* TaSe (space group R-3m): r²SCAN+rVV10 wavelength of the dip in reflectivity 390 nm, reflectance at the dip minimum 42 %
* ScHfPd2 (space group Fm-3m): r²SCAN wavelength of the dip in reflectivity 440 nm, reflectance at the dip minimum 17 %
* Ti2Rh9Cu (space group P4/mmm): r²SCAN wavelength of the dip in reflectivity 560 nm, reflectance at the dip minimum 67 %
* Ba3Au2Ge2 (space group Immm): r²SCAN wavelength of the dip in reflectivity 660 nm, reflectance at the dip minimum 38 %
* Ca3Ni2Ge7 (space group Cmmm): r²SCAN wavelength of the dip in reflectivity 460 nm, reflectance at the dip minimum 48 %
* Sr5YZn6 (space group Cmmm): r²SCAN wavelength of the dip in reflectivity 630 nm, reflectance at the dip minimum 52 %
* SrLa2Au6 (space group P6/mmm): r²SCAN wavelength of the dip in reflectivity 400 nm, reflectance at the dip minimum 24 %
* PtZnSn (space group F-43m): r²SCAN wavelength of the dip in reflectivity 430 nm, reflectance at the dip minimum 28 %